Crystal	System	Functional	Remark	Result
α-cristobalite SiO2(101) with 2.4 OSiMe3 and 2.4 OH per nm²	surface O atom (bonded to H and Si, and to Ta of the adsorbate; 3.3 Å below the adsorbate-free surface's top heavy atom) beside intact adsorbed TaCl5, coverage 0.61 per nm²	r2SCAN on r2SCAN+rVV10 geometries	one of several forms of this termination	O Bader charge (ground state) -1.47 e; Bader charge of O with the core hole (hole charge included) -1.04 e
clean monoclinic HfO2(001) surface	surface O atom (bonded to H and 2 Hf; donating an H bond to Cl; 0.1 Å above the adsorbate-free surface's top heavy atom) beside reacted HCl (split into Cl (on Hf) and H (on O)), adsorption density 0.95 nm⁻²	r2SCAN on r2SCAN+rVV10 geometries	the surface is metastable, as it has a lower form; other products may be lower	O Bader charge (ground state) -1.32 e; Bader charge of O with the core hole (hole charge included) -0.83 e
alpha-alumina	tantalum dopant on an aluminum site, charge +2, atom: O with 3 Al at 1.89 to 2.08 Å and 1 Ta at 1.91 Å, 1.9 Å from the defect	r²SCAN	-	net Bader charge on O in the ground state -1.45 e; Δq_Bader(O) relative to the pristine bulk 0.22 e